Crystal & Space group & System & experiment & Theory & Remark & Static permittivity \\
\hline
trigonal germanium carbide (GeC) & P3m1 & -1.5% biaxial strain in the (0001) plane & - & DFT-PBEsol & - & 10.9 \\
trigonal MgZnSSe & P3m1 & - & - & DFT-PBEsol & - & 8.5 \\
trigonal Al₃P₂As & P3m1 & +1% uniaxial strain along [0001] & - & DFT-PBEsol & - & 10.9 \\
trigonal LiCaInF₆ & P3̄1c & - & - & DFT-PBE & - & 7.5 \\
rhombohedral Li₄NCl & R3̄m & -2% biaxial strain in the (0001) plane & - & DFT-PBEsol & - & 9.0 \\
quartz (silicon dioxide) & P3₂21 & at 1.5 GPa & SiO2 (quartz, P3121) at ambient pressure: static permittivity = 4.3 (293 K) & DFT (LDA) & - & 4.8 \\
cubic Be₄SeS₃ & P4̄3m & - & - & DFT-r2SCAN & - & 7.2 \\
quartz-type germanium oxide & - & - & GeO2 (phase not stated): static permittivity = 7.44 (in the basal plane, 298 K, infrared) & DFT-PBEsol & - & 6.4 \\
tetragonal HfZrSi₂O₈ & I4̄m2 & +2.4% uniaxial strain along [100], other dimensions held & - & DFT-PBE & - & 13.8 \\
tetragonal CdTeMoO₆ & P4̄2₁m & - & - & PBE+D3(BJ) & - & 23.3 \\
trigonal AlB₂N₂P & P3m1 & - & - & DFT-PBEsol & doubtful & 10.6 \\
rock-salt RbI & Fm-3m & - & static permittivity = 5 (at 2 MHz) & DFT-PBE & - & 5.7 \\
gallium(III) phosphide (GaP) & - & -3% biaxial strain in the (001) plane & unstrained GaP (zincblende, F-43m): static permittivity = 11.1 (298 K) & DFT-PBE & - & 12.5 \\
hexagonal InAlO₃ & P6₃/mmc & at 6 GPa & - & DFT-PBE & - & 10.1 \\
zincblende aluminium phosphide & F4̄3m & +2.25% biaxial strain in the (001) plane, other dimensions held & unstrained AlP (zincblende, F-43m): static permittivity = 9.8 & DFT-PBE & - & 10.7 \\
half-Heusler ZrCoSb & F-43m & - & - & DFT-PBEsol & - & 27.1 \\
orthorhombic yttrium monoaluminate (YAlO₃) & Imma & - & YAlO3 (Pnma): static permittivity = 16 (300 K, at 10 GHz) & DFT-PBEsol & - & 23.3 \\
orthorhombic scandium orthotantalate (ScTaO₄) & Cmmm & -3% biaxial strain in the (100) plane, other dimensions held & - & DFT-PBEsol & - & 33.9 \\
SnSSe & P-3m1 & -2.4% biaxial strain in the (0001) plane & - & PBE+D3(BJ) & doubtful & 16.9 \\
monoclinic magnesium metavanadate (MgV₂O₆) & C2/m & at 2 GPa & - & DFT-PBEsol & - & 19.9 \\
rhombohedral ScAlN₂ & R3m & -0.75% biaxial strain in the (10-10) plane & - & DFT-PBEsol & - & 11.1 \\
orthorhombic antimony(III) oxide fluoride (SbOF) & Pna2₁ & - & - & PBE+D3(BJ) & - & 10.4 \\
half-Heusler TiPtSn & F-43m & - & - & DFT-PBE & - & 26.4 \\
tetragonal zirconium orthosilicate (ZrSiO₄) & I4₁/amd & -4.5% uniaxial strain along [110] & unstrained ZrSiO4 (zircon, I41/amd): static permittivity = 12 (ceramic, approximate value) & DFT-PBE & - & 13.4 \\
trigonal Ba₂SrO₃ & P3̄m1 & at 2 GPa & - & DFT-PBE & - & 35.9 \\
ThTi2O6 & C2/c & -0.5% uniaxial strain along [010] & - & DFT-PBEsol & - & 33.8 \\
phenacite-type germanium(IV) nitride & - & -1.2% biaxial strain in the (0001) plane & Ge3N4 (phase not stated): static permittivity = 6.5 (film) & DFT-PBEsol & - & 10.3 \\
anhydrous sodium sulfate-V & - & - & static permittivity = 7.9 (298 K) & PBE+D3(BJ) & - & 5.4 \\
rhombohedral rubidium hexafluorophosphate (RbPF₆) & R3̄ & - & - & DFT-PBEsol & - & 5.6 \\
KNaTe & Pnma & - & - & DFT-PBEsol & - & 8.8 \\
trigonal InB₂AlN₄ & P3m1 & - & - & DFT-PBEsol & doubtful & 14.3 \\
trigonal MgCd₂ZnS₄ & P3m1 & -3.6% uniaxial strain along [11-20], other dimensions held & - & DFT-PBEsol & - & 8.4 \\